{"formula": "rutile TiO2", "sg": "P42/mnm", "case": "interstitial H, charge 0, spin 1/2, about C1 symmetry, nucleus: Ti with 6 O at 1.91 to 2.00 Å, 3.5 Å from the atom with the most spin", "xc": "PBEsol on HSE06 geometries", "remark": "hardly checked against measurements for such a metal; the orbital term is left out, and may be large", "dipolar hyperfine constant T for ⁴⁷Ti (A∥ = a_iso + 2T) [MHz]": -0.50}